Calculated properties

Task: estimate the ωB97M-V//ωB97X-D3(BJ) result for gaseous Si(NSi2H6)⁻ (triplet, anion of: (disilylamido)silicon) (remark: the singlet is spin-contaminated, so the true gap is probably about twice this).
Answer: electronic energy difference (singlet minus triplet) 0.18 eV

Task: estimate the r2SCAN+rVV10 result for planar-constrained hexagonal h-GaN with 25% of the cations replaced by Sc (film constrained in plane to the (0001) net of the wurtzite phase, equibiaxial strain -3%, alloy modeled by one Ga₃₆Sc₁₂N₄₈ SQS).
Answer: average AIM (Bader) charge of Ga 1.64 e, average AIM (Bader) charge of Sc 1.89 e and average AIM (Bader) charge of N -1.70 e

Q: What does PBE0-D3(BJ)//ωB97X-D3(BJ) give for electron-impact cracking of ZnF₂ gas to ZnF⁺ + F + 2e⁻ (remark: not checked against measurements)?
A: The thermodynamic energy threshold E_thr at 0 K is 14.46 eV.

Task: estimate the r²SCAN result for an interstitial O2 molecule in amorphous In-Zn oxide (In:Zn = 1:2) (at a site beside a void where it rests at charge 0 as a triplet O2 molecule, with O bonded to no metal, and O bonded to Zn at 2.34 Å, Zn at 2.44 Å) (remark: a learned potential made the glass; not checked against measurements, and a related check on crystals missed; one site in one model; includes a lasting rearrangement of the glass; in a larger cell the conduction band may take its electrons).
Answer: E_c − ε(0/2-) 0.16 eV